{"formula": "NbRu4Al3", "sg": "Pmmm", "xc": "SevenNet-0 (machine-learned potential)", "lowest q = 0 optical phonon frequency ν_opt (minus sign if imaginary) [cm-1]": 64.85}
{"formula": "TaVB4", "sg": "P6/mmm", "xc": "DFT-PBEsol", "remark": "without LO-TO splitting", "top zone-centre optical mode [cm-1]": 865}
{"formula": "LaAuAs", "sg": "P63/mmc", "xc": "SevenNet-l3i5 (machine-learned potential)", "remark": "doubtful: it relaxed to a cell whose proportions differ from the given one's by over 8%", "formation enthalpy [eV atom⁻¹]": -1.06}
{"formula": "Ba2HgSOBr2", "sg": "Cm", "xc": "hybrid DFT (HSE06)", "formation enthalpy [eV atom⁻¹]": -1.91}